At the DFT (LDA) level, monoclinic ZrO2 (P21/c) alloyed with Ti at 6.25% of the metal sites (epitaxially strained to the (001) plane of the polar phase at -1% biaxial strain, in its own lowest-energy orientation, single Zr30Ti2O64 SQS) (remark: not checked against measurements) shows a mean static dielectric constant at fixed strain of 20.1, an out-of-plane static dielectric constant (constant strain, long axis parallel to the film normal, twofold axis perpendicular to it) of 16.4, an average ion-clamped dielectric constant ε_∞ of 5.46, a lowest principal static dielectric constant at constant strain of 16.1, an intermediate principal value of the clamped static dielectric tensor of 21.3 and a largest principal low-frequency dielectric constant, clamped (fixed strain) of 22.7. According to r2SCAN+rVV10, monoclinic (P21/c) Hf0.5Zr0.5O2 with S on 3.12% of the anion sites (unstressed, disorder represented by a single Hf16Zr16O62S2 quasirandom cell) has a mean static dielectric constant at fixed strain of 19.7, a lowest principal static dielectric constant at constant strain of 16.2, an intermediate principal value of the clamped static dielectric tensor of 20.6 and a largest principal low-frequency dielectric constant, clamped (fixed strain) of 22.3. According to DFT-r2SCAN, tetragonal (P42/nmc) ZrO2 with Sr on 3.12% of the cation sites and compensating vacancies on 1.56% of the O sites (clamped to the polar phase's (001) plane at -2% biaxial strain, in its own lowest orientation, one quasi-random Zr31SrO63 cell) (remark: the same calculation in r2SCAN+rVV10 missed its lab check) has a mean static dielectric constant at fixed strain of 58.0, an out-of-plane static dielectric constant at fixed strain, with the fourfold axis along the film normal of 24.0, a lowest principal static dielectric constant at constant strain of 23.8, an intermediate principal value of the clamped static dielectric tensor of 65.0 and a largest principal low-frequency dielectric constant, clamped (fixed strain) of 85.0. At the DFT-PBEsol level, monoclinic (P21/c) ZrO2 with Al on 6.25% of the cation sites, Ce on 3.12% of the cation sites and compensating vacancies on 1.56% of the O sites (stress-free, one quasi-random Zr29Al2CeO63 cell) shows a mean static dielectric constant at fixed strain of 21.3, a lowest principal static dielectric constant at constant strain of 18.2, an intermediate principal value of the clamped static dielectric tensor of 22.7 and a largest principal low-frequency dielectric constant, clamped (fixed strain) of 23.2. At the DFT-PBEsol level, monoclinic (P21/c) ZrO2 with Sc on 6.25% of the cation sites and compensating vacancies on 1.56% of the O sites (clamped to the polar phase's (001) plane at -3% biaxial strain, in its own lowest orientation, one quasi-random Zr30Sc2O63 cell) (remark: not checked against measurements) shows a mean static dielectric constant at fixed strain of 19.0, an out-of-plane static dielectric constant (constant strain, long axis parallel to the film normal, twofold axis perpendicular to it) of 16.4, an average ion-clamped dielectric constant ε_∞ of 5.29, a lowest principal static dielectric constant at constant strain of 16.3, an intermediate principal value of the clamped static dielectric tensor of 19.8 and a largest principal low-frequency dielectric constant, clamped (fixed strain) of 20.8. According to r2SCAN+rVV10, tetragonal HfO2 (P42/nmc) (lattice-matched to the polar phase's (011) plane under +3% biaxial strain, in its own preferred orientation by energy) (remark: this method missed its lab check; the tetragonal cell is distorted, and is tetragonal only on average) has a mean static dielectric constant at fixed strain of 25.0, a clamped static out-of-plane κ for a fourfold axis lying in the film plane of 31.2, a lowest principal static dielectric constant at constant strain of 18.3, an intermediate principal value of the clamped static dielectric tensor of 25.4 and a largest principal low-frequency dielectric constant, clamped (fixed strain) of 31.2. According to DFT-PBEsol, perovskite-type SrTiO3 ((001) film at 0% biaxial strain, space group Cc, pseudocubic axes a ≤ b, single domain at 0 K and fixed strain) (remark: the same calculation in r2SCAN+rVV10 missed its lab check; a very soft mode makes the permittivity uncertain normal to the film; functionals disagree on how polar it is; the cell is polar, so this may be a frozen ferroelectric's response; its symmetry isn't settled; omits the quantum motion that keeps real SrTiO3 non-polar) has an average static permittivity ⟨ε_s⟩ of 249, a through-thickness static relative permittivity of 279, a static dielectric constant ε_0 in the a direction of 232, a static permittivity in the b direction of 237 and a total (ionic + electronic) dielectric constant in the c direction of 279. According to DFT (LDA), a rutile TiO2 supercell (8 formula units) containing 1 interstitial H plus 1 Y substituting for Ti (lowest-energy configuration found, relaxed to zero stress, space group P1, ideal rutile axes with a ≤ b, single domain at 0 K and constant strain) (remark: the same calculation in r2SCAN+rVV10 missed its lab check; undoped rutile TiO2 comes out much too soft) has an average static permittivity ⟨ε_s⟩ of 67.3, a static dielectric constant ε_0 in the a direction of 59.3, a static permittivity in the b direction of 66.7 and a total (ionic + electronic) dielectric constant in the c direction of 75.8. At the r2SCAN+rVV10 level, tetragonal HfO2 (P42/nmc) with cation sites 12.5% occupied by P and 3.12% vacant as charge compensation (unstressed, disorder represented by a single Hf27P4O64 quasirandom cell) (remark: this method missed its lab check; the tetragonal cell is distorted, and is tetragonal only on average) shows a mean static dielectric constant at fixed strain of 27.2, a lowest principal static dielectric constant at constant strain of 17.6, an intermediate principal value of the clamped static dielectric tensor of 27.8 and a largest principal low-frequency dielectric constant, clamped (fixed strain) of 36.2. At the DFT-HSE06 level, ZrO2:La,Si (P21/c monoclinic), La on 6.25% and Si on 3.12% of cation sites, compensating vacancies on 1.56% of O sites (unstressed, disorder represented by a single Zr29La2SiO63 quasirandom cell) shows a mean static dielectric constant at fixed strain of 20.0, a lowest principal static dielectric constant at constant strain of 17.0, an intermediate principal value of the clamped static dielectric tensor of 20.4 and a largest principal low-frequency dielectric constant, clamped (fixed strain) of 22.6. At the DFT-PBEsol level, a (001)-oriented TiO2/SiO2 superlattice in the rutile structure (1 and 1 cation planes in turn, stress-free, space group Cmmm, the ideal rutile cell's axes a ≤ b, single domain at 0 K and fixed strain) (remark: the same calculation in r2SCAN+rVV10 missed its lab check; functionals disagree over twofold along one direction; undoped rutile TiO2 comes out much too soft) shows an average static permittivity ⟨ε_s⟩ of 157, an out-of-plane static dielectric constant of 415, a static dielectric constant ε_0 in the a direction of 27.4, a static permittivity in the b direction of 27.4 and a total (ionic + electronic) dielectric constant in the c direction of 415. According to r2SCAN+rVV10 with PBEsol's Born charges and ε∞, perovskite-type LaScO3 ((001)-oriented film under -1% biaxial strain, space group P21/m, pseudocubic axes with a ≤ b, single domain, 0 K, constant strain) (remark: not checked against measurements) has an average static permittivity ⟨ε_s⟩ of 28.5, a through-thickness static relative permittivity of 30.6, a static dielectric constant ε_0 in the a direction of 27.0, a static permittivity in the b direction of 28.0 and a total (ionic + electronic) dielectric constant in the c direction of 30.6. At the DFT-PBEsol level, indium-doped tetragonal HfO2 (space group P42/nmc) with In on 6.25% of its cation sites and compensating vacancies on 1.56% of its O sites (unstressed, disorder represented by a single Hf30In2O63 quasirandom cell) (remark: the same calculation in r2SCAN+rVV10 missed its lab check; the tetragonal cell is distorted, and is tetragonal only on average) shows a mean static dielectric constant at fixed strain of 31.2, a lowest principal static dielectric constant at constant strain of 20.2, an intermediate principal value of the clamped static dielectric tensor of 35.4 and a largest principal low-frequency dielectric constant, clamped (fixed strain) of 38.1. At the DFT (LDA) level, polar orthorhombic (Pca21) Hf0.5Zr0.5O2 with Lu on 12.5% of the cation sites and Ta on 12.5% of the cation sites (unstressed, disorder represented by a single Hf12Zr12Lu4Ta4O64 quasirandom cell) shows a mean static dielectric constant at fixed strain of 23.1, a clamped static relative permittivity along a (long axis) of 20.7, an ε_b at fixed strain (static) of 25.7 and a static dielectric constant along the polar c axis at fixed strain of 23.0. At the r2SCAN+rVV10 level, monoclinic (P21/c) HfO2 with La on 6.25% of the cation sites, Sc on 6.25% of the cation sites and compensating vacancies on 3.12% of the O sites (stress-free, one quasi-random Hf28La2Sc2O62 cell) shows a mean static dielectric constant at fixed strain of 18.5, a lowest principal static dielectric constant at constant strain of 16.0, an intermediate principal value of the clamped static dielectric tensor of 18.6 and a largest principal low-frequency dielectric constant, clamped (fixed strain) of 20.9. At the DFT-PBEsol level, the 8-formula-unit perovskite BaTiO3 cell containing 2 Ga in place of Ti and 1 vacant O site (lowest arrangement found, stress-free, space group P4mm, pseudocubic axes a ≤ b ≤ c, single domain at 0 K and fixed strain) (remark: the same calculation in r2SCAN+rVV10 missed its lab check; a very soft mode makes the permittivity uncertain along one axis; functionals disagree over twofold along one direction; the cell is polar, so this may be a frozen ferroelectric's response) shows an average static permittivity ⟨ε_s⟩ of 279, a static dielectric constant ε_0 in the a direction of 406, a static permittivity in the b direction of 406 and a total (ionic + electronic) dielectric constant in the c direction of 25.9.